DFT results

vdW-DF-cx predicts that Li₅VO₅ in C2/m has a calculated Eg (direct) of 1.628 eV.

HSE gives K₃Sc₃Se₂STe₃ in Cm (+1.6% axial strain in the [100] direction) a calculated Eg (direct) of 2.296 eV.